DFT results

PBEsol predicts that a B-for-C substitution (site 3 of 3) in Mo5Ta3C4N4 (Cm) (site fraction 1/8) has a DOS within ~0.4 eV of EF of 0.315 states/eV per atom.
r²SCAN predicts that a Ga-for-Sn substitution in SnGe2As4 (P-42m) (site fraction 1/4) has a ΔE_sub of -0.02 eV.
r²SCAN predicts that BiSnIn (F-43m) (remark: doubtful) has a DOS within ~0.4 eV of EF of 0.290 states/eV per atom.
BEEF-vdW predicts that the (001) surface plane of Mo2BC (molybdenum boron carbide) (Cmcm) (film 9.1 angstroms in thickness) has a DOS within ~0.2 eV of EF of 0.534 states/eV per atom.